Q: What does HSE give for LuSI [Pmmn, no. 59]?
A: The formation energy is -1.97 eV/atom.

Task: estimate the a search for surface states (r²SCAN) result for CaScAl3O7 [P21/c, no. 14] (face: (1 0 0), atoms: as cut).
Answer: calculated part of the gap that surface states fill 4.80 eV

Q: What does r²SCAN give for ScAl2Ge2 [P-3m1, no. 164]?
A: The volume is 19.1 Å³/atom.

Q: What does r²SCAN give for TiAgGe2 [P-1]?
A: The bulk modulus is 107 GPa.

Task: estimate the r²SCAN result for Pb3Ge2O10 [C2/m, no. 12].
Answer: formation energy -1.30 eV/atom

Q: What does r²SCAN give for RbV4O10 (001) [Cmcm, no. 63]?
A: The surface energy is 0.23 J/m2.

Q: What does r²SCAN give for Nb2WAu [P4/nmm]?
A: The formation energy is -0.09 eV/atom.

Q: What does r²SCAN+U give for the (01-12) surface of Co2O3 [R-3c] (no spin)?
A: The ionization energy is 6.31 eV.

Q: What does r²SCAN give for WPtAg [P4/nmm, no. 129] (non-spin-polarized)?
A: The density is 16.83 g/cm³, the cohesive energy is 5.63 eV/atom and the states at Fermi level is 0.397 per eV per atom.

Q: What does r²SCAN give for CaPbMg14Te16 [P-4m2, no. 115]?
A: The bulk modulus is 36 GPa.

Q: What does r²SCAN+rVV10 give for a neutral S vacancy in CaPb2S3 [C2/m]?
A: The change of the net moment by a vacancy is 0.00 μB.

Task: estimate the r²SCAN+rVV10 result for BaAc2GeSe2 [P-3m1].
Answer: volume 34.3 Å³/atom

Task: estimate the r²SCAN result for Pt3InSn5 [Imm2, no. 44].
Answer: shear modulus 35 GPa and Young's modulus 94 GPa

Q: What does r²SCAN give for Sc7O6N2 [Fm-3m, no. 225]?
A: The density is 4.19 g/cm³, the energy above competing phases is 38 meV/atom, the cohesive energy is 6.81 eV/atom and the states at Fermi level is 0.22 per eV per atom.

Task: estimate the HSE result for Cd3BeTe4 [P-43m, no. 215].
Answer: calculated band gap 2.10 eV

Task: estimate the HSE result for BeCdSn2P4 [I-4, no. 82].
Answer: complexity factor of the holes in HSE06 1.2, hole mass in HSE06, in the lightest direction 0.39 mₑ, hole mass in HSE06, in the heaviest direction 0.47 mₑ, least vertical distance from the holes' band to the next, near its edge, in HSE06 0.06 eV, assured complexity factor of the holes in HSE06 1.2 and assured density-of-states mass of the holes in HSE06 0.47 mₑ